Ga3AlP2Sb2 (Amm2) by MACE-MPA-0 (machine-learned potential) → VRH shear modulus G 32.53 GPa, Young's modulus E in the Hill approximation 83.26 GPa, polycrystalline Poisson's ratio ν (Hill average) 0.280, Vickers hardness HV from an empirical formula 4.912 GPa, aggregate compressional wave velocity VP 4.855 km s⁻¹, transverse elastic wave velocity in the polycrystal 2.684 km s⁻¹
SnGeSe2, sheet, +3.2% uniaxial strain in its plane, at right angles to a shortest lattice vector by PBEsol (remark: doubtful: the k-points may have missed a band edge, or a crossing of bands) → VBM depth below vacuum 4.2 eV
ScGa₂Al₂N₅ (C2/m) by PET-OMat-S (machine-learned potential) → wavenumber of the lowest-lying optical phonon at the Brillouin zone centre (negative if imaginary) 150.6 1/cm
Sc₂In₂Al₃N₇ (R3m), -3% isotropic strain within the (0001) plane by r2SCAN → (0001) out-of-plane strain 1.130 %
InAlSbAs (R3m) by GLLB-SC → computed bandgap energy 0.4 eV
TiO₂ (P4₂/mnm), lattice parameters set to SnO₂ values by PET-OMAD-S+D3(BJ) (machine-learned potential) → VRH shear modulus G 78.82 GPa, Young's modulus E in the Hill approximation 186.8 GPa, elastic constant C11 145.3 GPa, elastic constant C12 39.90 GPa, elastic constant C13 83.53 GPa, elastic constant C33 245.8 GPa [lab value: unstrained TiO2 (phase not stated): shear modulus 113.54 GPa (single crystal, 298 K), Young's modulus 283 GPa (298 K, isotropic average from single-crystal elastic constants)]
Pb₂SbVO₆ (P4/mmm) by PBEsol → atomic volume 13 A^3/atom
La₂ScTl₉ (P-3m1) by r2SCAN → DOS within ~0.4 eV of EF 0.475 states/eV per atom
Pb3C2Ge (P3m1), +4.5% uniaxial strain along [0001] by PW91 → DOS within ~0.2 eV of EF 0.317 states/eV per atom
LiCa₂ReO₆ (Fm-3m) by MACE-MPA-0 (machine-learned potential) → atomic volume 12 A^3/atom
HfZrSe₄, sheet, uniaxial strain εyy = -1.2%, y in-plane and ⊥ shortest lattice vector by PBE → computed smallest valence-to-conduction band gap at the same k-point 0.316 eV
Mo₃SnS₈ (Imm2) by r2SCAN+D3(BJ)-ATM → atomic volume 19 A^3/atom